Computed values

PBEsol ΔSCF on r²SCAN+rVV10 geometries gives a Cl atom (bonded to S, and to Si of the surface; one of 2 alike) of intact adsorbed SOCl2 on bare Si(100), with buckled dimers (p(2×2)) (coverage 0.85 per nm²) (remark: not checked against measurements; at best metastable, as a reacted form is lower; a bond of the surface opens; less sure, as electrons probably drifted into a level that the hole pulls down) a Cl 2p3/2 binding energy minus that of Cl bonded to S in gaseous SOCl2 of -2.19 eV.
HSE06 ΔSCF on r²SCAN+rVV10 geometries gives a Cl atom (bonded to B) of intact adsorbed BCl3 on bare m-HfO2(-111) surface (θ = 0.76 nm⁻²) (remark: not checked against measurements) a Cl 2p3/2 binding energy minus that of Cl bonded to B in gaseous BCl3 of -2.59 eV.
RPBE ΔSCF on r²SCAN+rVV10 geometries predicts that a Cl atom (bonded to W, and to Al of the surface; one of 4 alike) of intact adsorbed WCl5 on clean (110) surface of NiAl (θ = 1.08 nm⁻²) (remark: not checked against measurements) has a Cl 2p3/2 core-electron binding energy shift (ΔCEBE) relative to Cl bound to H in an isolated HCl molecule once the adsorbate-free substrate's work function is added of -4.26 eV.
HSE06 ΔSCF on r²SCAN+rVV10 geometries gives a Cl atom (bonded to B; one of 3 alike) of intact adsorbed BCl3 on dried amorphous SiO2, with strained, exposed Si and 1.4 free OH per nm² (coverage 0.69 per nm²) (remark: not checked against measurements; one small patch, and a learned potential made the glass; the surface is metastable, as it has a lower form; at best metastable, as a reacted form is lower) a Cl 2p3/2 binding energy minus that of Cl bonded to B in gaseous BCl3 of -2.14 eV.